Computed values

At the r2SCAN, for the best-conducting or the mean polarisation level, FeCoSi4 [R-3m] (remark: above a zero of ε1 at 2.26 eV that is too damped to count) shows an Epl of the lowest plasmon mode (best-conducting or average polarization) of 20.92 eV.
According to r2SCAN, for the best-conducting or the mean polarisation, CaNd3Te4 [Pm-3m] has an Epl of the lowest plasmon mode (best-conducting or average polarization) of 1.91 eV.
At the r2SCAN, for the best-conducting or the mean polarisation level, Na4PdAu3 [Im-3m, #229] (remark: above a zero of ε1 at 0.86 eV that is too damped to count) shows an Epl of the lowest plasmon mode (best-conducting or average polarization) of 7.12 eV.
According to r2SCAN+rVV10, for the best-conducting or the mean polarisation, CsCu3Se3 [P63/mcm, #193] has an Epl of the lowest plasmon mode (best-conducting or average polarization) of 2.39 eV.